Calculated properties

| compound | symmetry | system | functional | remark | result |
|---|---|---|---|---|---|
| alpha-Al2O3 | R-3c | Hf on Al's site next to Zr on Al's site, charge -1, spin 1/2, about C1 symmetry, nucleus: Zr with 6 O at 2.08 to 2.23 Å, part of the defect and with the most spin | DD-PBE0 on HSE06 geometries | hardly checked against measurements for such a metal; the orbital term is left out, and may be large; the isotropic part lacks core polarization | b(⁹¹Zr) (axial hf coupling, A∥ = a + 2b) 12.3 MHz |
| α-cristobalite SiO2(101) with a surface OCH3 density of 4.9 nm⁻² | - | surface O atom (bonded to Si, and to C of the adsorbate; 1.3 Å below the adsorbate-free surface's top heavy atom) beside reacted CO (turned into C2H3O (with CH3 from the slab, on O)), at a coverage of 0.61/nm² | HSE06 ΔSCF on r2SCAN+rVV10 geometries | its lab check passed, but had no case like this; other products may be lower | E_B(O 1s) (adsorbate-free surface E_vac = 0, calibrated to one experimental line) 537.55 eV; oxygen 1s core-electron binding energy shift (ΔCEBE) from the same level in the substrate 0.75 eV |
| zircon-type ZrSiO4 | - | W_Si | DD-RSH-CAM | - | shortest W–O bond length, q = -1 1.91 Å; W displacement from the ideal lattice site, charge state -1 0.00 Å; shortest W–O bond length, q = -4 1.85 Å; W displacement from the ideal lattice site, charge state -4 0.44 Å |
| reaction Co(tmeda)Cl2* → Co(tmeda)Cl* + Cl* on Si-terminated CoSi2(111) precovered with 2.7 N(CH3)2 per nm² | - | 1.49 nm² cell, tmeda: tetramethylethylenediamine | harmonic transition-state theory on RPBE//rev-vdW-DF2 | only an estimate, as no saddle converged; may be too fast, as any rise to the separated fragments isn't counted | log10 γ (reaction probability per gas-phase collision with the surface, no blocking by the layer, 300 °C) -18.0 |
| amorphous gallium zinc oxide with an atomic Ga:Zn ratio of 1:5 | - | Ga atom (bonded to 4 O; 3.24 Å from the defect) at an O vacancy (charge +2; the missing O was bonded to 4 Zn; nearest metals Zn at 2.1 Å, Zn at 2.4 Å, Zn at 2.6 Å, Zn at 3.0 Å and Ga at 3.2 Å) | HSE06 on r2SCAN geometries | such values missed their lab check; a learned potential made the glass; includes a lasting rearrangement of the glass | C_Q (e²qQ/h) of ⁷¹Ga -20.1 MHz |
| polar orthorhombic (Pca21) ZrO2 with Sc on 12.5% of the cation sites and compensating vacancies on 3.12% of the O sites | - | (001) film at +2% biaxial strain, one quasi-random Zr28Sc4O62 cell | DFT (LDA) | not checked against measurements | mean static dielectric constant at fixed strain 30.6; clamped out-of-plane dielectric constant of the film (static) 39.6; average ion-clamped dielectric constant ε_∞ 5.37; static dielectric tensor component ε_11 at fixed strain, with 1 along the long axis a 22.4; strain-clamped static dielectric constant ε_bb 29.8; ε_c at fixed strain (static, polar axis) 39.6 |
| a single Al adatom on Ir(110) | - | - | DFT-PBEsol | the same calculation in r2SCAN+rVV10 missed its lab check on metal adatoms | adatom binding energy relative to the free atom (negative = bound) -5.776 eV |
| amorphous indium zinc oxide with an atomic In:Zn ratio of 1:2 | - | In atom (bonded to 5 O; to 6 O without the defect; 2.49 Å from the defect) at an O vacancy (charge +2; the missing O was bonded to 2 In and 2 Zn; nearest metals Zn at 2.2 Å, In at 2.5 Å, Zn at 2.6 Å, In at 2.6 Å and Zn at 3.3 Å) | LAK on r2SCAN geometries | such values missed their lab check, which had only other elements; a learned potential made the glass | indium-115 quadrupolar coupling C_Q 246 MHz |
| the aqueous cleavage of the Si-F bond of Si(SiH3)3-F (a cluster model of silicon after a halogen's etch) by water | - | 1 further explicit water, in pure water, direct path with no adduct | DLPNO-CCSD(T)/CBS//B3LYP-D4 plus ωB97M-V/SMD solvation | this method missed its lab check | G(reactant complex) − G(separated reactants) at 25 °C 22.4 kJ/mol; ΔG(25 °C) for separated reactants → TS (Si–F cleavage with Si–O formation and 2 H transfers) 113.9 kJ/mol; G_rel of the product complex (25 °C, reference: infinitely separated reactants) 34.9 kJ/mol |
| SiCl2SiCl3–Cl bond-breaking step Si2Cl6* → SiCl2SiCl3* + Cl* on Si-terminated t-MoSi2(112) with 3.2 N(CH3)2 nm⁻² preadsorbed | - | periodic surface cell of 1.24 square nanometres | RPBE//rev-vdW-DF2 | the barrier may be too low, as DFT didn't follow the whole path | transition-state energy referenced to the vapour-phase reactant 1.34 eV |
| amorphous multicomponent oxide with In, Ga and Zn cations in a mole ratio of 3:1:1 | - | Ga atom (bonded to 4 O; 3.98 Å from the defect) at an O vacancy (charge +2; the missing O was bonded to 4 In; nearest metals In at 2.2 Å, In at 2.6 Å, In at 2.7 Å, In at 3.1 Å and In at 3.6 Å) | HSE06 on r2SCAN geometries | such values missed their lab check; a learned potential made the glass | C_Q (e²qQ/h) of ⁷¹Ga -24.2 MHz |
| amorphous InGaZnO4 (a-InGaZnO4) | - | Ga atom (with a share of the trapped electrons; neighbours O at 1.86, 1.91 and 1.95 Å; nearest metal Ga at 2.54 Å; 1.65 Å from the defect) at an O vacancy holding one H (charge -1; as H on metal; the missing O was bonded to 1 In and 2 Ga; nearest metals Ga at 1.7 Å, Ga at 1.8 Å, In at 2.4 Å, Zn at 2.8 Å and Zn at 3.2 Å) | HSE06 ΔSCF on r2SCAN geometries | not checked against measurements; a learned potential made the glass; metals trap two of the electrons, and in HSE06 such forms are almost never as stable as charge +1; without the cell's charged background, about 0.2 eV higher per unit of positive charge | Ga 2p core-level binding energy shift relative to the Ga average in the defect-free film -0.75 eV |
| Co at the coincidence interface of Rh(111) with N-terminated WC-type TaN(0001) | - | one solute atom per 1.00 nm², matched at 16:13 surface cells, rotated by 13.9°, TaN strained by 1.5% and 1.5% | RPBE | not checked against measurements; an idealized interface, with no sites tried inside the TaN | solute binding energy at the most stable site relative to a substitutional site in bulk Rh, negative if bound -0.30 eV |
| reaction Ni(iPr-amd)2(g) + AlH3(N(CH3)3)(g) → NiAl(s) + 2 CH3CH(CH3)NC(CH3)NC(CH3)CH3(g) + N(CH3)3(g) + 5/2 H2(g) | - | iPr-amd: N,N'-diisopropylacetamidinate | r2SCAN+rVV10//rev-vdW-DF2 | this method missed its lab check, putting depositions too far uphill | ZPE-uncorrected reaction energy (electronic energies only) -0.25 eV; reaction free energy at 200 °C with each gas at 1 bar -3.17 eV; reaction free energy at 300 °C with each gas at 1 bar -3.69 eV; reaction free energy at 400 °C with each gas at 1 bar -4.22 eV |
| 4H-SiC | - | Mg_Si-Si_C pair, 4H polytype, charge -1, spin 1/2, on the quasi-cubic site of C and the quasi-cubic site of Si, about C3v symmetry, nucleus: C with 4 Si at 1.88 to 1.89 Å, 4.26 Å from the atom with the most spin, mean of 3 alike | DFT-HSE06 | - | isotropic HFCC for ¹³C 3.32 MHz; dipolar ¹³C hyperfine coupling constant T (A∥ = a_iso + 2T) -0.15 MHz; site spin magnetisation (Voronoi-cell integration) 0.001 electrons |
| bixbyite In2O3 | Ia-3 | Mg on In's site, on the In site with 6 O neighbours at a mean 2.19 Å, net spin 2 μB at charge +1 and 1 μB at charge 0 | DFT-r2SCAN | the same atoms are lower as another defect; one charge would lose its carrier to a band; such energies were too low in their lab check | vertical emission energy for radiative capture of an electron by the defect in charge state +1 1.43 eV |